Compound, Case, Theory, Remark, Mo 3d core-level shift relative to the perfect crystal [eV]
2H-MoS2, "Ti_Mo defect, 2H polytype, at the measured lattice, charge -2, atom: Mo with 6 S at 2.39 to 2.41 Å, 3.2 Å from the defect", HSE06 ΔSCF on r²SCAN geometries, "such values missed their lab check, which had only other elements", -1.02